GGA-PBE run on tetragonal Ta₂VC₃ (I4/mmm, #139) finished: volume per atom = 10.6 Å^3/atom
PET-MAD-S 1.6 (machine-learned potential) run on orthorhombic WMo₂ (Fmmm, #69) finished: volume per atom = 15.9 Å^3/atom
SevenNet-l3i5 (machine-learned potential) run on rhombohedral InAlO₃ (R32, #155) finished: volume per atom = 10.9 Å^3/atom
GGA-PBE run on monoclinic AlIn₂Ga₅As₈ (Cm, #8) finished: volume per atom = 25.1 Å^3/atom